Q: What does transition-state theory on r2SCAN+rVV10 give for the reaction CH2* → CH* + H* (decomposition of an adsorbed fragment; the group's H moves to a surface Si atom that is two bonds from its site) bridging the two atoms of one dimer (Si and Si) on otherwise clean Si0.5Ge0.5(001)-2×1, strained to the lattice of Si (−2.0%) (2.36 nm² cell) (remark: this method missed its lab check on barriers; one random arrangement of the alloy)?
A: The log10 of the rate coefficient for crossing the barrier, in s⁻¹, at 400 °C is -1.2, the log10 of the rate coefficient for crossing the barrier, in s⁻¹, at 600 °C is 2.1, the log10 of the rate coefficient for crossing the barrier, in s⁻¹, at 800 °C is 4.2 and the log10 of the rate coefficient for crossing the barrier, in s⁻¹, at 1000 °C is 5.7.

Q: What does transition-state theory on r2SCAN+rVV10 give for the reaction O-H* + Sn(OMe)4 → O-Sn(OMe)3* + MeOH (first ligand exchange) on α-cristobalite SiO2(101) with 4.9 single silanols per nm² (1.63 nm² cell) (remark: this method missed its lab check on barriers; the products lie above the transition state)?
A: The log10(k$_{f}$/s⁻¹) at 100 °C starting from the adsorbed pre-reaction complex is 8.2, the log10(k$_{f}$/s⁻¹) at 200 °C starting from the adsorbed pre-reaction complex is 9.1, the log10(k$_{f}$/s⁻¹) at 300 °C starting from the adsorbed pre-reaction complex is 9.6 and the log10(k$_{f}$/s⁻¹) at 400 °C starting from the adsorbed pre-reaction complex is 10.0.

Q: What does transition-state theory on rev-vdW-DF2//r2SCAN+rVV10 give for the etch step (*N)2(*NH)SiF + HF(g) → (*N)2SiF2···*NH2 (HF adding across the Si-N back bond (to *NH); biaxially strained by -2%) on β-Si3N4(0001) with 6.0 NH2 and 6.0 NH per nm² (1.44 nm² cell) (remark: r2SCAN+rVV10 missed its lab check on barriers; a lower path may exist)?
A: The log₁₀[k(25 °C)/s⁻¹] for reaction from the adsorbed complex is -13.1, the log₁₀[k(250 °C)/s⁻¹] for reaction from the adsorbed complex is -2.0 and the log₁₀[k(600 °C)/s⁻¹] for reaction from the adsorbed complex is 3.8.

Task: estimate the transition-state theory on rev-vdW-DF2//r2SCAN+rVV10 result for the reaction S-H* + WF6 → S-WF5* + HF (first ligand exchange) on Ge(100)-(2×1) with one SH and one H per dimer, all SH on the same side of the dimer row (surface supercell of 1.28 nm²) (remark: r2SCAN+rVV10 missed its lab check on barriers).
Answer: lg(k/s⁻¹), adsorbed state → TS, at 300 °C 2.4 and lg(k/s⁻¹), adsorbed state → TS, at 400 °C 3.6